First-principles data

Within r²SCAN, PmCeLi2Se4 (space group P2/m, no. 10) is found to have an electron mass 4° off the [10−1] direction of 0.56 mₑ, an electron effective mass along b of 0.59 mₑ and an electron mass 7° off the [101] direction of 0.61 mₑ. Within r²SCAN, Tutton salt Rb2Mg(SO4)2·6H2O is found to have an electron effective mass me* at 3° from c of 0.51 mₑ, a me* at 3° from the (100) plane normal of 0.52 mₑ and an electron effective mass along b of 0.54 mₑ. BaPdO2 (space group Cmcm) was studied in r²SCAN, where its c-axis electron effective mass equals 0.70 mₑ, its electron effective mass along [100] equals 1.1 mₑ and its electron effective mass along b equals 44 mₑ. Within r2SCAN+rVV10, AlTlS2 (space group C2/c, no. 15) is found to have an electron effective mass along a direction 13° from the reciprocal axis c* of 0.43 mₑ and a conduction-band effective mass normal to that direction of 0.45 mₑ. Within r2SCAN+rVV10, C20H16Cl4 (space group P-1, no. 2) is found to have an electron mass 22° off the [1−10] direction of 4.6 mₑ, an electron mass 5° off the [1−11] direction of 8.9 mₑ and an electron effective mass in a direction tilted 27 degrees from the a axis of 14 mₑ. Within r²SCAN, U2CuLiO2Se2 (space group P-4m2, no. 115) is found to have a mn* parallel to the (001) plane of 0.56 mₑ and a c-axis electron effective mass of 4.0 mₑ. C17H16N4O2 (space group P-1, no. 2) was studied in r2SCAN+rVV10, where its electron effective mass in a direction tilted 3 degrees from the a axis equals 1.1 mₑ, its electron mass 8° off the [01−1] direction equals 3.2 mₑ and its electron mass 6° off the [011] direction equals 6.0 mₑ. NiCu2Ba2F12 (space group P-1, no. 2) was studied in r2SCAN+U, where its electron effective mass in a direction tilted 14 degrees from the a axis equals 1.7 mₑ and its electron mass 10° off the [01−1] direction equals 1.9 mₑ. monoclinic gallium monotelluride (space group C2/m, no. 12) was studied in r2SCAN+rVV10, where its electron effective mass along b equals 0.15 mₑ, its electron effective mass along [100] equals 0.32 mₑ and its electron effective mass perpendicular to the ab plane equals 1.2 mₑ. Within r2SCAN+rVV10, C26H10F8 (space group P-1, no. 2) is found to have an electron effective mass me* at 12° from c of 1.9 mₑ, an effective electron mass at 16° to the b* axis of 5.9 mₑ and an electron effective mass in a direction tilted 16 degrees from the a axis of 31 mₑ. Bi2PdFeTi2 (space group I-42d, no. 122) was studied in r²SCAN, where its mn* parallel to the (001) plane equals 1.7 mₑ and its c-axis electron effective mass equals 4.0 mₑ. WV2O8 (space group Cm, no. 8) was studied in r²SCAN, where its electron effective mass along b equals 0.61 mₑ, its me* at 5° from the (100) plane normal equals 2.9 mₑ and its electron effective mass me* at 5° from c equals 11 mₑ.